With DFT-r2SCAN, we obtain for a Zn atom (bonded to 4 O; 2.47 Å from the defect) at interstitial H (charge -1; as a hydroxyl; nearest metals Ga at 2.4 Å, Zn at 2.5 Å, Ga at 2.7 Å, In at 2.9 Å and Zn at 3.0 Å) in low-density a-InGaZnO4 model with ρ = 5.53 g·cm⁻³ (remark: such values missed their lab check; a learned potential made the glass; metals trap two of the electrons, and in HSE06 such forms are almost never as stable as charge +1; includes a lasting rearrangement of the glass) a C_Q (e²qQ/h) of ⁶⁷Zn of 22.7 MHz and a quadrupolar asymmetry parameter ηQ of 0.22.